DFT results

Crystal; Symmetry; Method; Hole mass (harmonic mean over directions) [m_e]
Rb2LaBiS4 (rubidium lanthanum bismuth sulfide); P2/m, #10; LDA; 0.676